DFT results

CsCu3O2 (space group P-3m1) by HSE06 → magnetic moment per atom 0.0 μB/atom
SrWN₃ (space group P2₁/c, no. 14) by r2SCAN → magnetic moment per atom 0.0 μB/atom
Sr₂₃Sn₄VO₃₂ (space group Cmmm, no. 65) by r2SCANh (remark: the magnetic order is undecided) → magnetic moment per atom 0.1 μB/atom
Ho₆P₅ (space group C2/m, no. 12) by r2SCAN+rVV10 (remark: 4f moments left out) → magnetic moment per atom 0.0 μB/atom